{"compound": "rubidium fluosilicate (Rb2SiF6)", "space_group": "Fm-3m", "method": "HSE06@PBE", "calculated band gap [eV]": 9.60}
{"compound": "TaBa2As3", "space_group": "Cmcm", "system": "neutral antisite As on the Ta sublattice, periodic cell with 24 atoms", "method": "DFT-r2SCAN", "density of states within about 0.4 eV of the Fermi level [states/eV per atom]": 0.230}
{"compound": "SnAuLa", "space_group": "P63mc", "method": "DFT-HSE06", "density of states within about 0.2 eV of the Fermi level [states/eV per atom]": 0.182}
{"compound": "Co2CuSn4", "space_group": "C2/m", "method": "DFT-r2SCAN", "density of states within about 0.4 eV of the Fermi level [states/eV per atom]": 0.577}
{"compound": "ordered Nb3Sn0.5Ge0.5C", "space_group": "Amm2", "method": "PET-OMat-S (machine-learned potential)", "transverse speed of sound in a polycrystal [km/s]": 3.073, "elastic Debye temperature [K]": 408.2}
{"compound": "Hf3Ge", "space_group": "P1", "system": "neutral Hf vacancy defect (next to 3 Ge and 10 Hf), supercell size: 32 atoms, chemical potential limit: Hf-rich", "method": "DFT-HSE06", "remark": "doubtful: it includes the strain energy of another functional's geometry", "defect formation energy [eV]": 3.26}
{"compound": "K2MoO2S2", "space_group": "C2/c", "system": "(001) surface, 12.3 Å film", "method": "WC", "electron affinity [eV]": 3.37}
{"compound": "ordered Sr0.5Ca0.5CuP", "space_group": "P-3m1", "system": "neutral Cu vacancy defect, 24-atom simulation cell, with respect to the elemental phases", "method": "AM05", "remark": "doubtful: it includes the strain energy of another functional's geometry", "defect formation energy [eV]": 0.70}
{"compound": "ordered Hf2BiSb0.5P0.5", "space_group": "P-3m1", "system": "Ag substitutional on Sb, substituted fraction x = 1/4", "method": "DFT-r2SCAN", "remark": "doubtful", "substitution energy [eV]": 1.99}
{"compound": "α-nickel molybdate", "space_group": "C2/m", "system": "Pt substitutional on Ni (site 2 of 2), substituted fraction x = 1/4", "method": "DFT (LDA)", "net spin moment of the cell [μB]": 6, "largest spin moment on one atom [μB]": 1.488}
{"compound": "In6Se5S", "space_group": "P3m1", "system": "Cl substitutional on S, substituted fraction x = 1/4", "method": "RS-DDH", "remark": "doubtful: a missing or small moment may come from starting with too little spin, or none", "net spin moment of the cell [μB]": 0.000, "largest spin moment on one atom [μB]": 0.000}
{"compound": "NiRuSrO6(11-20) surface", "space_group": "P312", "system": "10.0 Å slab", "method": "DFT-HSE06", "largest spin moment on one atom [μB]": 1.109}